When tetragonal Ba2Cu2NiO2Se2 [I4/mmm, No. 139] is calculated with AM05, the average DOS within approximately ±0.2 eV of the Fermi level is 0.531 states/eV per atom.

When CuAl3P2S2 [P-4m2] is calculated with DFT-HSE06, the formation energy from the elements is -0.85 eV atom⁻¹.

We ran DFT-PBEsol on TaNbS5 [Immm] and found that its formation energy from the elements is -0.64 eV atom⁻¹.

We ran BEEF-vdW on tetragonal V8Zn [I4/mmm, No. 139] (remark: doubtful: the average over energy may be far from the value at the Fermi level itself, and can even change the other way) and found that its average DOS within approximately ±0.2 eV of the Fermi level is 1.277 states/eV per atom.

We ran DFT (LDA) on monoclinic CoPtNi6Si8 [Pm, No. 6] ((001) biaxial strain, ε = -2%) and found that its average DOS within approximately ±0.4 eV of the Fermi level is 0.274 states/eV per atom.

We ran DFT-PBEsol on tetragonal Ti2Co3Al [P4/mmm, No. 123] ((001) biaxial strain, ε = -2.25%) and found that its strain perpendicular to the (001) plane is 2.947 %.

When AgSnBi [Fddd] (on the lattice of AuSnBi) is calculated with SG4, the average DOS within approximately ±0.4 eV of the Fermi level is 0.413 states/eV per atom.

When tetragonal Ti5Te4 [I4/m, No. 87] is calculated with DFT (LDA) (remark: doubtful: it includes the strain energy of another functional's geometry), the formation energy from the elements is -0.26 eV atom⁻¹.